First-principles data

DFT (PBEsol) run on W2MoGe3Si3(1 1 0) surface in #107, 6.9 Å thick layer finished: surface energy γ = 2.17 J m⁻²
r2SCAN meta-GGA run on Pt3SSe3Te2 in #8 finished: N(E) within ~0.2 eV of EF = 0.278 states/eV per atom
BEEF-vdW run on CuHg2GaS4 in #82 finished: elastic modulus C33 = 68.36 GPa, elastic modulus C44 = 30.21 GPa, Voigt-Reuss-Hill Poisson ratio ν_VRH = 0.331
r2SCAN meta-GGA run on La3LuCo2Sn5 in #8 finished: formation energy per atom = -0.57 eV per atom
HISS run on BeZn3SeTe3 in Cm, (010) surface, 6.2 Å film finished: conduction band minimum below the vacuum level = 3.24 eV
r2SCAN+rVV10 run on Ca3IrNi6B2 in #12, gallium-for-boron substitution (Ga_B), sublattice concentration 1/6 finished: N(E) within ~0.4 eV of EF = 0.548 states/eV per atom
r2SCAN+SOC run on Ti2MoRh9 in #123 finished: N(E) within ~0.4 eV of EF = 0.667 states/eV per atom
DFT (PBEsol) run on CsAlH2 in #63 finished: polycrystalline transverse sound velocity = 1.589 km/s, Debye temperature from elastic constants = 186.4 K
r2SCAN meta-GGA run on Zn3S2Te(10-10) surface in #186, 10.3 Å thick layer finished: E_vac − E_VBM = 4.71 eV
r2SCAN meta-GGA run on Mg2PdO4 in #65, platinum-for-palladium substitution (Pt_Pd), sublattice concentration 1/4 finished: theoretical maximum gap around the Fermi energy = 1.745 eV, theoretical ε(lowest unoccupied) − ε(highest occupied) = 1.745 eV
r2SCAN meta-GGA run on SrMoF6 in #225, oxygen-for-fluorine substitution (O_F), sublattice concentration 1/24 finished: spin polarisation of the electronic states near the Fermi level = 99.99 %, total spin moment ms of the cell = 7 μ_B, largest local magnetic moment (spin contribution) = 1.263 μ_B
PET-OMat-S (machine-learned potential) run on CaLaN4 in #5, neutral lanthanum vacancy (V_La), 24-site supercell, all Δμ = 0 relative to the elemental phases finished: energy of formation = 3.65 eV
TASK run on FeSi, (110)-oriented film, thickness ~14 Å, Ru replacing the outermost Fe atoms finished: N(E) within ~0.2 eV of EF = 0.197 states/eV per atom
PET-OMat-S (machine-learned potential) run on Ag2Al2SSe3 in #5 finished: formation energy per atom = -0.66 eV per atom
BEEF-vdW run on Fe3Pt2Ni3 in #47 finished: N(E) within ~0.4 eV of EF = 0.821 states/eV per atom, spin polarisation of the electronic states near the Fermi level = -51.35 %, largest local magnetic moment (spin contribution) = 2.979 μ_B
HSE06 hybrid DFT run on Nb3Mo4 in #160, neutral niobium vacancy (V_Nb) (site 2 of 3), 28-atom supercell, Mo-rich conditions (remark: doubtful: it includes the strain energy of another functional's geometry) finished: energy of formation = 3.83 eV
DFT (PBEsol) run on BaSrCrO4(0 1 0) surface in #11, 14.4 Å thick layer finished: largest local magnetic moment (spin contribution) = 1.471 μ_B
r2SCAN+D3(BJ) run on Ti4SnTe8 in R-3m, neutral Ti vacancy (site 2 of 2), 26-atom cell (remark: doubtful) finished: total spin moment ms of the cell = 0.370 μ_B, largest local magnetic moment (spin contribution) = 0.605 μ_B
rVV10+SOC run on MnAsSe4 in #12 finished: N(E) within ~0.2 eV of EF = 0.366 states/eV per atom, largest local magnetic moment (spin contribution) = 2.768 μ_B, largest magnitude of the atomic orbital moment μL = 0.037 μ_B
vdW-DF2 run on ordered In0.5Ga0.5Se in #25, freestanding sheet, N = 2 layers finished: cleavage energy = 0.22 J m⁻²
HSE06 hybrid DFT run on NbPt in P4/mmm, neutral H interstitial, 32-atom cell, Nb-rich (remark: doubtful: it includes the strain energy of another functional's geometry) finished: energy of formation = 0.06 eV
DFT (PBEsol) run on TaAlCo3Cu in R3m finished: volume = 12.2 A^3/atom
SG4 run on SrCaCr2O8(1 0 0) surface in #119, 11.1 Å thick layer finished: E_vac − E_VBM = 7.09 eV
DFT (PBEsol) run on SrAg2SeTe(11-20) surface in #156, 4.5 Å thick layer finished: E_vac − E_VBM = 4.60 eV
MS-PBEl run on Ir3RhIn4 in #139, neutral iridium vacancy (V_Ir) (14-fold site), 32-site supercell, all Δμ = 0 relative to the elemental phases (remark: doubtful: it includes the strain energy of another functional's geometry) finished: energy of formation = -0.44 eV
r2SCAN meta-GGA run on LaYAl2 in #225, lead-for-aluminum substitution (Pb_Al), sublattice concentration 1/16 finished: N(E) within ~0.4 eV of EF = 0.425 states/eV per atom
r2SCAN meta-GGA run on tetragonal perovskite SrRuO3 in #140, palladium-for-ruthenium substitution (Pd_Ru), sublattice concentration 1/8 (remark: doubtful) finished: ΔE_sub = 1.97 eV
PET-OMAD-S (machine-learned potential) run on Ca2Ni2GaC in #71, neutral gallium on the calcium site (Ga_Ca), 24-site supercell, all Δμ = 0 relative to the elemental phases finished: energy of formation = 1.76 eV
r2SCAN meta-GGA run on Cu4CoSn2S7 in #5 (remark: not the ground state) finished: bulk modulus = 77 GPa
HSE12s run on ordered Sc0.5Ga0.5N(0 1 0) surface in #12, 4.6 Å thick layer (remark: doubtful: the cell's symmetry or starting geometry may have kept it from a lower structure) finished: conduction band minimum below the vacuum level = 3.66 eV
sX-LDA run on RbNa5As2 in Immm, (010) surface, 8.9 Å film finished: E_vac − E_VBM = 2.83 eV
DFT (PBEsol) run on CoNi2Al2, (10-11)-oriented film, with a thickness of about 9 Å, orientation given in the ordered crystal's own axes finished: N(E) within ~0.2 eV of EF = 0.951 states/eV per atom, largest local magnetic moment (spin contribution) = 0.230 μ_B